We ran MGGAC on AcFeO6Cl [P312] and found that its spin polarisation near the Fermi level is -100 % and its largest spin moment on one atom is 1.702 μB.

We ran HSE06 on Cd4Sb2Se [I4/mmm] and found that its calculated band gap is 0.00 eV.

When Ga4B3As7 [R3m] (+1% biaxial strain in the (0001) plane) is calculated with PET-OMAD-S+D3(BJ) (machine-learned potential), the volume is 18.4 Å³ per atom.

We ran HSE06 on AgAlSe₂O₈ [No. 12] (at 4 GPa) and found that its longest distance from Ag to its first shell of neighbours is 2.493 Å and its change in volume is -10.90 %.

When manganese fluorotitanate [No. 2] (-3% biaxial strain in the (010) plane) is calculated with PBEsol, the largest spin moment on one atom is 4.247 μB.

When NiCuH₆ [No. 148] is calculated with LDA, the density of states within about 0.2 eV of the Fermi level is 0.135 states/eV per atom.

We ran r²SCAN on germanium(IV) oxide [No. 12] and found that its mean electron mass is 0.53 electron masses.

When InBi₂ [No. 191] (-0.8% uniaxial strain along [1-100]) is calculated with rev-vdW-DF2, the density of states within about 0.2 eV of the Fermi level is 0.521 states/eV per atom.